At the ωB97M-V//ωB97X-D3(BJ) level, the gas-phase dissociative electron attachment e⁻ + Ru(NH2) → Ru⁻ + NH2 (remark: not checked against measurements; an atom's spin-orbit lowering may be too small) shows a thermodynamic energy threshold E<sub>thr</sub> at 0 K of 1.87 eV.

At the RPBE level, a single Ru adatom on Ta(110) covered by one pseudomorphic Mo layer (remark: not checked against measurements; the added element's arrangement is assumed) shows an adatom migration barrier for hopping in the most favorable direction of 0.678 eV and an adatom–surface atom exchange barrier, E<sub>ex</sub> of 1.100 eV.

According to r2SCAN, an O atom (bonded to 4 In; 2.90 Å from the defect) at an O vacancy (charge +2; the missing O was bonded to 3 In; nearest metals In at 2.4 Å, In at 2.6 Å, In at 2.8 Å, In at 3.8 Å and In at 3.9 Å) in amorphous In2O3 (remark: such values missed their lab check; a learned potential made the glass; the sign means little, as η is near 1) has an oxygen-17 quadrupolar coupling C_Q of 3.12 MHz and a η<sub>Q</sub> of 0.93.

At the vdW-DF2 level, AlMeCl2 adsorbed on bare NiSi(010), in the setting Pnma, whose b is the shortest axis (coverage 0.89 per nm², intact) (remark: the thin slab distorts; the surface is metastable, as it has a lower form; at best metastable, as a reacted form is lower in r2SCAN+rVV10) shows a shortest bond length between an Al atom of the adsorbate and an Si atom of the surface of 2.51 Å.

At the scalar-relativistic r²SCAN level, an isolated pair of neutral P and Lu atoms (lowest electronic state found, spin-unrestricted) shows a spin-squared expectation value ⟨S²⟩ at 0.25 Å of 2.06, a spin-squared expectation value ⟨S²⟩ at 0.3 Å of 2.07, a spin-squared expectation value ⟨S²⟩ at 0.35 Å of 2.04, a spin-squared expectation value ⟨S²⟩ at 0.4 Å of 2.00, a spin-squared expectation value ⟨S²⟩ at 0.45 Å of 2.00 and a spin-squared expectation value ⟨S²⟩ at 0.5 Å of 2.01.

At the rev-vdW-DF2 level, WSSe on WSe<sub>2</sub> (bilayer, AbA CbC, S-W-Se bottom to top) (sites lettered from the bottom, anions in capitals, strained to a common lattice) (remark: not checked against measurements; sensitive to the choice of valence shells) shows an energy relative to AbA BaB stacking of 19.83 meV per unit cell and an interlayer gap Δz between the interfacial atomic planes of 3.172 Å.

At the r2SCAN level, an In atom (bonded to 6 O; to 5 O without the defect; 2.79 Å from the defect) at interstitial H (charge -1; as a hydroxyl; nearest metals Zn at 2.3 Å, In at 2.6 Å, Ga at 2.7 Å, In at 2.8 Å and Ga at 2.8 Å) in a-InGaZnO (In:Ga:Zn = 1:1:4) (remark: such values missed their lab check, which had only other elements; a learned potential made the glass; it may ionize in a larger cell; metals trap two of the electrons, and in HSE06 such forms are almost never as stable as charge +1) shows an indium-115 quadrupolar coupling C_Q of -291 MHz and a η<sub>Q</sub> of 0.71.

At the ωB97M-V//ωB97X-D3(BJ) level, the gas-phase dissociation Hnacnac⁺ → CH3NHCCHC(CH3)NCH3⁺ + CH3 (parent molecule: N,N'-dimethyl-2,4-pentanediimine (enamine)) (remark: not checked against measurements) shows a dissociation energy (T = 0 K) of 3.23 eV.

According to RPBE, a 3-atom Au cluster on bare TiC(100) (unreacted with the surface) (remark: the same calculation in r2SCAN+rVV10 missed its lab check) has an energy of the heaped or upright form less the flat-lying form of -0.87 eV.

According to r²SCAN-D4//ωB97X-D3(BJ), the electron-induced dipolar dissociation of gaseous CF<sub>2</sub>Br into F⁻ and CFBr⁺ (remark: not checked against measurements) has a thermodynamic energy threshold E<sub>thr</sub> at 0 K of 10.57 eV.

At the r²SCAN molecular dynamics level, one impact of a neutral 25 eV Cl atom on bare Mo(110) slab (incident along the normal, on a line that passes 0.87 Å from Mo at the top and 0.84 Å from Mo 2.1 Å below the top, slab at 0 K, depths below the host's highest atom, negative above it) (remark: one trajectory, not a mean) shows a projectile kinetic energy at 32.2 fs of 9.19 eV, a projectile kinetic energy at 42.2 fs of 7.94 eV, a projectile kinetic energy at 51 fs of 10.18 eV, a projectile kinetic energy at 59.6 fs of 9.61 eV and a projectile kinetic energy at 68.5 fs of 8.83 eV.

At the r²SCAN+rVV10 level, the band of the rock of CH3 bonded to Si (mixed with the antisymmetric Si-C stretch of CH3 bonded to Si; the 3rd highest in wavenumber of 3 such; 3 modes per cell) at the reacting site after the step Si-H* + SiMe3(NMe2) → Si-SiMe3* + HNMe2 on H-saturated Si(100)-2×1 (two H per dimer, one on each Si) (1.2 nm² cell) (remark: not checked against measurements; this method's intensities are noisy on Si and Ge, and weak ones by twofold or more; the product may have lower forms) shows an infrared intensity per cell for polarization perpendicular to the surface of 0.4 km/mol.

At the r2SCAN level, the (110) surface plane of IrAl in Pm-3m, #221 (16.9 Å slab, relaxed in the 1×1 cell, cut between atomic planes 2.12 Å apart, with Ir and Al outermost on both sides, for the Al atom 2.20 Å below the outermost atom) shows an outward displacement from the ideal bulk position of 0.04 Å, a magnitude of the lateral shift from the unrelaxed bulk position of 0.00 Å, a net Bader charge of 2.25 e and a minimum Al-Ir distance of 2.48 Å.

According to RPBE, a Ti vacancy next to a Nb substitutional on Ti (V<sub>Ti</sub>–Nb<sub>Ti</sub>) in C54 titanium disilicide in Fddd, #70 (in the lowest form on its migration path) (remark: a rival form or path lies close; not checked against measurements) has a trace of the relaxation volume tensor of -2.3 Å3.

At the RPBE on rescaled rev-vdW-DF2 geometries level, Ga in place of one Co atom 4.1 Å below the Al/Co-terminated CoAl(110) surface (remark: the same calculation in rev-vdW-DF2 missed its lab check on pure metals) shows a substitution energy of Ga for Co (Ga referenced to gas-phase GaH<sub>3</sub> minus 3/2 H<sub>2</sub>, Co to ferromagnetic bulk Co) of 0.85 eV.

At the CCSD(T)//ωB97X-D3(BJ) level, the loss of I⁻ from SiBrI on gas-phase electron attachment to leave neutral SiBr (remark: not checked against measurements) shows a thermodynamic energy threshold E<sub>thr</sub> at 0 K of -0.12 eV.

According to PBEsol, zinc blende AlN with Zn on 8.33% of the cation sites and O on 8.33% of the anion sites (stress-free, one quasi-random Al44Zn4N44O4 cell) (remark: not checked against measurements) has a lattice constant a of 4.388 Å.

At the r²SCAN+rVV10 level, N adatom on freestanding monolayer 1T-HfS<sub>2</sub> (remark: a further charge may be stable) shows a stable charge state at midgap Fermi level of 0.00 e.

At the transition-state theory on r²SCAN+rVV10 level, MoO2Cl2 adsorbed on a full inhibitor layer of 3-hexyne (bound by hexyne + H* → C6H11*; 2.7 per nm²) on amorphous TiO2 with 4.1 OH per nm² (1.46 nm² cell) (remark: not checked against measurements; one patch of a glass that a learned potential made; with estimated vibrations) shows an Arrhenius activation energy for molecular desorption (400 °C) of 0.74 eV, a log10 of the prefactor of molecular desorption in s⁻¹ at 400 °C of 17.4, a lg(k<sub>des</sub>/s⁻¹), molecular desorption, T = 250 °C of 10.2, a lg(k<sub>des</sub>/s⁻¹), molecular desorption, T = 400 °C of 11.8 and a lg(k<sub>des</sub>/s⁻¹), molecular desorption, T = 550 °C of 12.8.

According to r²SCAN ΔSCF on r²SCAN+rVV10 geometries, a C atom (bonded to O and 2 C, and to Ni of the surface) of intact adsorbed acetone on pristine NiAl(110) (coverage 1.08 per nm²) (remark: its lab check passed, but had no case like this) has a binding energy of the C 1s photoemission line (zero at the Fermi level, calibrated using one measured line) of 284.82 eV.

According to PBEsol with spin-orbit coupling, an α-In2Se3-type monolayer of In2Se3 in its polar form (the polar form is taken with its fourfold metal below and sixfold above, doped by two symmetric gates, carriers at 300 K, atoms held fixed, steps are vacuum above minus below, each extrapolated to the plane midway between the outermost atoms) (remark: not checked against measurements) has a ΔV at n<sub>h</sub> = 10×10¹³ cm⁻² of -941.9 mV, a ΔV at n<sub>h</sub> = 3×10¹³ cm⁻² of -1138.4 mV, a ΔV at n<sub>h</sub> = 1×10¹³ cm⁻² of -1196.2 mV, a built-in potential step without free carriers of -1224.7 mV, an electrostatic potential difference across the stack at an electron concentration of 1×10¹³ cm⁻² of -1193.6 mV and an electrostatic potential difference across the stack at an electron concentration of 3×10¹³ cm⁻² of -1130.4 mV.

According to scalar-relativistic MP2, an isolated pair of neutral Mn atoms (lowest electronic state found, spin-unrestricted) (remark: less sure, as one determinant describes the pair poorly; unlike r2SCAN's) has a net number of unpaired spins at a separation of 2.4 Å of 12.

At the HSE06 level, one F atom replacing one O atom in amorphous In-Ga-Zn oxide (In:Ga:Zn atomic ratio 3:2:1) (at an O site originally bonded to Ga at 1.98 Å, Ga at 2.11 Å, In at 2.12 Å, In at 2.19 Å) (remark: a learned potential made the glass; not checked against measurements; one site in one model; in a larger cell the conduction band may take its electrons) shows a (+/-) CTL below the CBM of -0.96 eV.

According to RPBE, 4-atom Ti cluster on clean W<sub>2</sub>N(001) in the tetragonal β-Mo<sub>2</sub>N structure type (unreacted with the surface) (remark: the same calculation in r2SCAN+rVV10 missed its lab check; rests on an intact structure that is metastable against reacting with the surface; the surface is metastable, as it has a lower form) has an energy of the heaped or upright form less the flat-lying form of 2.62 eV.